Simulation summary

* ScSeCl (Pmmn): rev-vdW-DF2 VRH shear modulus G 17.75 GPa, aggregate Young's modulus Y (VRH) 44.74 GPa, ν_VRH 0.260
* CsAuO (I4/mmm): PET-OMAD-S (machine-learned potential) VRH shear modulus G 9.76 GPa, aggregate Young's modulus Y (VRH) 26.02 GPa, elastic constant C11 44.97 GPa, elastic constant C12 20.10 GPa, elastic constant C13 13.62 GPa, elastic constant C33 49.64 GPa
* YNaPb2S4 (P2/m): PET-MAD-S 1.6 (machine-learned potential) VRH shear modulus G 33.18 GPa, aggregate Young's modulus Y (VRH) 83.10 GPa, ν_VRH 0.252, speed of sound (longitudinal, polycrystalline) 4.248 km/s, shear sound speed (polycrystalline) 2.445 km/s, Debye characteristic temperature from elastic data 278.4 K
* Ga2AlPAs2 (P3m1): MACE-MPA-0 (machine-learned potential) VRH shear modulus G 38.16 GPa, aggregate Young's modulus Y (VRH) 98.23 GPa, elastic constant C11 136.2 GPa, elastic constant C12 52.37 GPa, elastic constant C13 43.25 GPa, elastic constant C33 142.5 GPa